Crystal & Space group & Method & Result \\
\hline
K2PbGeBr6 & R3 & r2SCAN+rVV10 & electron DOS mass mde 1.3 m_0; effective density of states in the conduction band at 300 K 3.6e+19 cm^-3; energy separation to the next conduction band 0.00 eV; effective mass of a hole (m*h) 0.28 m_0; valence band DOS mass 0.27 m_0; effective valence band density of states (300 K) 3.5e+18 cm^-3 \\
Ba2 P1 Sb2 Sc2 & I4/mmm & r2SCAN+rVV10 & electron occupation of the 5p subshell per antimony atom 4.5; occupied Sb 5p band centre relative to EF -2.69 eV; electron occupation of the 3p subshell per phosphorus atom 4.3; occupied P 3p band centre relative to EF -3.61 eV \\
Ba1 Ga2 S6 Si1 & P1 & r2SCAN & second-order elastic constant C11 75.2 GPa; second-order elastic constant C12 21.5 GPa; second-order elastic constant C13 11.1 GPa; second-order elastic constant C22 73.5 GPa; second-order elastic constant C23 21.5 GPa; second-order elastic constant C33 77.1 GPa \\
Rh1 Zr3 & P4/mmm & r2SCAN & mean atoms-in-molecules (AIM) basin volume for Zr 19.0 Å³; mean atoms-in-molecules (AIM) basin volume for Rh 23.3 Å³ \\